Within DFT-r2SCAN, BaHfAs2O8 in #12 is found to have a formation energy of -2.47 eV per atom.
tungsten phosphide in #225 was studied in MACE-MPA-0 (machine-learned potential), where its formation energy equals 0.45 eV per atom.
Hf3V2C4N in R3m was studied in AM05 (remark: doubtful: it includes the strain energy of another functional's geometry), where its formation energy equals -0.94 eV per atom.
Fe3GaGe2 in #191 was studied in rMS-RPBEl (remark: doubtful: it includes the strain energy of another functional's geometry), where its formation energy equals -0.21 eV per atom.
GaAl4NAs4 in #44 was studied in SevenNet-0 (machine-learned potential), where its formation energy equals -0.43 eV per atom.
Within RPA@PBEsol, PtPd3 in #65 (remark: doubtful: it includes the strain energy of another functional's geometry) is found to have a formation energy of -0.04 eV per atom.
Pb3Sn2HgS6 in #12 was studied in DFT-HSE06, where its formation energy equals -0.40 eV per atom.
Within DFT-r2SCAN, Cu3Ga2Sb in #123 is found to have a formation energy of 0.17 eV per atom.
Within DFT-PBEsol, W4Ru2CoCu in Amm2 is found to have a formation energy of 0.12 eV per atom.
Mg2CrTl5B2 in #127 was studied in DFT-PBE, where its formation energy equals 0.71 eV per atom.
Within PET-OMat-S (machine-learned potential), Nb6PdGa in #200 is found to have a formation energy of -0.17 eV per atom.
Within AM05, BaRhO6Br in P312 (remark: doubtful: it includes the strain energy of another functional's geometry) is found to have a formation energy of -0.81 eV per atom.